Simulation summary

LDA run on Y2In3BN6 (space group Cm) (remark: doubtful: it includes the strain energy of another functional's geometry) finished: formation energy = -0.87 eV per atom